First-principles data

Ga3In2P4Sb (No. 8), under uniaxial strain of +2.4% in the [010] direction, other dimensions fixed by r2SCAN → average nearest-neighbor distance 2.439 Å, shortest center-to-vertex distance in the P coordination polyhedron 2.376 Å, longest P–X distance (X = first-shell neighbor) 2.577 Å
CaH6LuNa (No. 174), +1.6% biaxial (11-20) strain at constant perpendicular cell length by HSE06 → average nearest-neighbor distance 2.208 Å, shortest center-to-vertex distance in the H coordination polyhedron 2.172 Å, longest H–X distance (X = first-shell neighbor) 2.640 Å
WIr (Cmmm), +4.5% shear strain between [001] and [100] by r2SCAN → average nearest-neighbor distance 2.666 Å, shortest center-to-vertex distance in the Ir coordination polyhedron 2.671 Å, longest Ir–X distance (X = first-shell neighbor) 2.818 Å
AuTiZn2 (No. 123) by r2SCAN → average nearest-neighbor distance 2.772 Å, unit cell dimension a 3.920 Å, length of lattice vector c 4.053 Å, mean bond length between the Zn site and its 12 nearest neighbours 2.803 Å
Mg2Pb2SSe3 (No. 156), cell parameters taken from Pb2Cd2SSe3 by HSE06 → average nearest-neighbor distance 2.684 Å, mean bond length between the Mg site and its 4 nearest neighbours 2.607 Å
CuMoO4-III (P-1), +2% biaxial strain in the (001) plane, other dimensions held by r2SCAN → average nearest-neighbor distance 1.847 Å, shortest center-to-vertex distance in the Cu coordination polyhedron 1.955 Å, longest Cu–X distance (X = first-shell neighbor) 2.004 Å
Ca2Cd3Cu2 (No. 12), +1.6% biaxial (001) strain at constant perpendicular cell length by r2SCAN → average nearest-neighbor distance 2.799 Å, shortest center-to-vertex distance in the Cd coordination polyhedron 2.703 Å, longest Cd–X distance (X = first-shell neighbor) 3.460 Å
PbTe2Zn (No. 156), cell parameters taken from HgZnTe2 by HSE06 → average nearest-neighbor distance 2.726 Å, mean bond length between the Pb site and its 4 nearest neighbours 2.954 Å
AgCd2V (No. 123), cell parameters taken from VCuCd2 by r2SCAN → average nearest-neighbor distance 2.888 Å, mean bond length between the Ag site and its 12 nearest neighbours 2.900 Å
CGa2V6 (No. 139), +1.5% biaxial (100) strain at constant perpendicular cell length by r2SCAN → average nearest-neighbor distance 2.176 Å, shortest center-to-vertex distance in the C coordination polyhedron 1.992 Å, longest C–X distance (X = first-shell neighbor) 2.055 Å
MnFe2CoNi (Fmm2), +2% uniaxial strain along [010], other dimensions held by PBEsol → average nearest-neighbor distance 2.406 Å, shortest center-to-vertex distance in the Fe coordination polyhedron 2.399 Å, longest Fe–X distance (X = first-shell neighbor) 2.427 Å
MnSe4Si (No. 12), cell parameters taken from TiMnSe4 by r²SCAN+rVV10 → average nearest-neighbor distance 2.459 Å, mean bond length between the Si site and its 6 nearest neighbours 2.464 Å
NbPdSe (No. 198), cell parameters taken from PdSbSe by r2SCAN → average nearest-neighbor distance 2.637 Å, mean bond length between the Nb site and its 4 nearest neighbours 2.640 Å
SSe2Te3Zr3 (No. 156), cell parameters taken from Pt3SSe2Te3 by r²SCAN+rVV10 → average nearest-neighbor distance 2.658 Å, mean bond length between the Zr site and its 6 nearest neighbours 2.701 Å
Ruddlesden-Popper Ba4S10Zr3 (No. 139), under uniaxial strain of +3% in the [110] direction, other dimensions fixed by HSE06 → average nearest-neighbor distance 2.703 Å, shortest center-to-vertex distance in the S coordination polyhedron 2.477 Å, longest S–X distance (X = first-shell neighbor) 2.590 Å
S4SeY4 (No. 12), cell parameters taken from Sc4SeS4 by r2SCAN → average nearest-neighbor distance 2.596 Å, mean bond length between the Y site and its 6 nearest neighbours 2.660 Å
Co5Al6 (Immm), +1.6% uniaxial strain along [100], other dimensions held by r2SCAN → average nearest-neighbor distance 2.429 Å, shortest center-to-vertex distance in the Al coordination polyhedron 2.426 Å, longest Al–X distance (X = first-shell neighbor) 2.919 Å
Ag3GeLa3Si2 (No. 189), cell parameters taken from Gd3Ag3Si2Ge by PBEsol → average nearest-neighbor distance 2.771 Å, mean bond length between the La site and its 15 nearest neighbours 3.263 Å
AgNi4SbSn2 (No. 139), cell parameters taken from Ni4InSn2Sb by r2SCAN → average nearest-neighbor distance 2.588 Å, mean bond length between the Ag site and its 6 nearest neighbours 2.625 Å
Co3PdTe8 (No. 12), under uniaxial strain of +1.6% in the [010] direction, other dimensions fixed by r2SCAN → average nearest-neighbor distance 2.566 Å, shortest center-to-vertex distance in the Co coordination polyhedron 2.547 Å, longest Co–X distance (X = first-shell neighbor) 2.584 Å
Pd3Si5Ta (No. 44), cell parameters taken from TaNi3Si5 by r2SCAN → average nearest-neighbor distance 2.332 Å, mean bond length between the Pd site and its 8 nearest neighbours 2.387 Å
O6Sr2TaZr (No. 225), under uniaxial strain of -1.5% in the [110] direction, other dimensions fixed by r2SCAN → average nearest-neighbor distance 2.170 Å, shortest center-to-vertex distance in the Ta coordination polyhedron 1.987 Å, longest Ta–X distance (X = first-shell neighbor) 2.000 Å
BaGaO3 (No. 221) by r2SCAN → average nearest-neighbor distance 2.169 Å, unit cell dimension a 4.005 Å, mean bond length between the Ga site and its 6 nearest neighbours 2.003 Å
potarite (HgPd), +4.5% shear deformation between [100] and [001] by r2SCAN → average nearest-neighbor distance 2.826 Å, shortest center-to-vertex distance in the Hg coordination polyhedron 2.826 Å, longest Hg–X distance (X = first-shell neighbor) 3.057 Å
BiGeSe3 (No. 148), cell parameters taken from SiBiSe3 by HSE06+D3 → average nearest-neighbor distance 2.478 Å, mean bond length between the Ge site and its 4 nearest neighbours 2.365 Å
BiPTl2 (No. 122), +1.5% shear deformation between [001] and [110] by r2SCAN → average nearest-neighbor distance 2.725 Å, shortest center-to-vertex distance in the Tl coordination polyhedron 2.646 Å, longest Tl–X distance (X = first-shell neighbor) 2.975 Å
strontium zirconate (No. 63), +3.6% shear deformation between [100] and [001] by HSE06 → average nearest-neighbor distance 2.186 Å, shortest center-to-vertex distance in the O coordination polyhedron 2.086 Å, longest O–X distance (X = first-shell neighbor) 2.100 Å
Sb2SnSr2 (No. 36), cell parameters taken from Sr2ZnSb2 by PBEsol → average nearest-neighbor distance 3.070 Å, mean bond length between the Sn site and its 4 nearest neighbours 3.087 Å
Ag10AlCd (C2/m), -2.25% biaxial strain in the (010) plane, other dimensions held by r2SCAN → average nearest-neighbor distance 2.813 Å, shortest center-to-vertex distance in the Cd coordination polyhedron 2.864 Å, longest Cd–X distance (X = first-shell neighbor) 2.954 Å
Zr2SC (P63/mmc), on the lattice of Nb2SC by r2SCAN → average nearest-neighbor distance 2.332 Å, mean bond length between the Zr site and its 3 nearest neighbours 2.255 Å
Al2CoCu (No. 123), cell parameters taken from RuCuAl2 by PBEsol → average nearest-neighbor distance 2.553 Å, mean bond length between the Co site and its 14 nearest neighbours 2.719 Å
ordered Zr0.25Hf0.75N (No. 65), cell parameters taken from ZrTi3N4 by PBEsol → average nearest-neighbor distance 2.140 Å, mean bond length between the Hf site and its 6 nearest neighbours 2.145 Å